Within DFT (PBEsol), Sr₂RuTaO₆ [P4/mmm] is found to have a density of states within about 0.2 eV of the Fermi energy of 0.300 states/eV per atom, a spin polarisation in the vicinity of the Fermi level of -18.80 % and a maximum atom-resolved spin moment of 0.717 μB.
MoRhCo₂ [P3m1] was studied in LDA (VWN), where its density of states within about 0.2 eV of the Fermi energy equals 1.132 states/eV per atom, its mean Fermi velocity ⟨vF⟩ equals 3.199 10⁵ m/s, its spin polarisation in the vicinity of the Fermi level equals -18.92 % and its maximum atom-resolved spin moment equals 1.589 μB.
Within DFT (LDA), CrCo₂Ge [Fm3̄m] (at 8 GPa) is found to have a density of states within about 0.2 eV of the Fermi energy of 0.773 states/eV per atom, a mean Fermi velocity ⟨vF⟩ of 1.632 10⁵ m/s, a spin polarisation in the vicinity of the Fermi level of 65.17 % and a maximum atom-resolved spin moment of 1.902 μB.
Within PW91, TiWSi₄ [F222] is found to have a density of states within about 0.2 eV of the Fermi energy of 0.333 states/eV per atom.